Computed values

ωB97M-V//r2SCAN+rVV10 predicts that HfCl4 adsorbate on the clean (110) face of rutile-structured SnO2 (coverage 0.78 per nm², reacted: split into HfCl3 (on O and Sn) and Cl (on Sn), 1 Hf-Cl bond opened) (remark: not checked against measurements; depends on the slab's thickness; other products may be lower) has an energy change on reactive adsorption of the gas-phase molecule (negative if exothermic) of -4.53 eV.

rev-vdW-DF2//r2SCAN+rVV10 gives NH3 on the AlN(0001) surface with 3/4 ML OH and 1/4 ML H2O on the top Al atoms (coverage 1.00 per nm², reacted: NH4 (with H from the surface, unbound)) (remark: not checked against measurements; the slab has an unscreened polarization field; the surface is metastable, as it has a lower form; other products may be lower) an energy change on reactive adsorption of the gas-phase molecule (negative if exothermic) of -0.82 eV.